Simulation summary

optB86b-vdW+U+SOC predicts that Ba2CN2Cl2 (No. 12) (on the lattice of Eu2CN2Cl2) has a hole mass (harmonic mean over directions) of 2.579 m_e.